Calculations on a neutral Sr interstitial in Sr2AuAl7 in P4mm (40-atom cell, from the pure elements) with r2SCAN+SOC (remark: doubtful: it includes the strain energy of another functional's geometry) yield a formation enthalpy of 3.62 eV.
Calculations on a (110) slab of tetragonal MnCo$_4$Al$_5$ in P4/mmm (6.0 Å thick layer) with MACE-MPA-0 (machine-learned potential) yield a surface formation energy of 1.99 J/m^2.
With MGGAC, we obtain for orthorhombic YRh$_2$B$_2$C in Fmmm a near-Fermi-level density of states (DOS, window half-width ≈ 0.4 eV) of 0.322 states/eV per atom.
With DFT (PBEsol), we obtain for the (100) surface of SbTeSe in C2/m (6.3 Å film) a work function φ of 5.25 eV.
With MS-B86bl, we obtain for V substituting for Mn in MnAl12 in Im-3 (1 in 4) (remark: doubtful: it includes the strain energy of another functional's geometry) a ΔE$_{sub}$ of 0.02 eV.
With PET-MAD-S 1.6+D3(BJ) (machine-learned potential), we obtain for Cs3K2RbSb2 in P3m1 a bulk modulus B of 10 GPa.
With HSE12, we obtain for the (010) surface of AgInSTe in Cc (13.0 Å film) an E$_{vac}$ − E$_{CBM}$ of 4.09 eV.
Calculations on cubic ZrPtIn in F$\bar{4}$3m with r2SCAN+SOC (remark: doubtful: it includes the strain energy of another functional's geometry) yield an enthalpy of formation of -0.86 eV per atom.